Formula & Case & Theory & Remark & Result \\
\hline
an In vacancy near the interface of Al2O3 on In-terminated InP(001) & 1.2 Å into the InP from interface 1, the upper cation-terminated (001) face of InP against Al2O3, at a site bonded to 2 O + 2 P & HISS & one site in one model; a metastable level in HSE06; the defect moves or rebonds away from this site; includes a wider rearrangement of the stack; not converged with the cell's size; the same calculation in HSE06 missed its lab check & Fermi level position above the InP VBM where the stable charge state changes between +1 and 0 1.46 eV \\
indium dangling bond with two P neighbours and one O neighbour plus an added F atom, near a HfO2/InP(001) (In-terminated) interface & 1.0 Å into the InP from interface 2, the lower cation-terminated (001) face of InP against HfO2 & r²SCAN & one site in one model; one charge is only metastable; a lower structure may be missing; the passivant also bonds to other atoms; the passivant doesn't stay bonded at the defect; the defect moves or rebonds away from this site; its depth differs with its charge; the same calculation in HSE06 missed its lab check & Fermi level position above the InP VBM where the stable charge state changes between +2 and +1 1.40 eV \\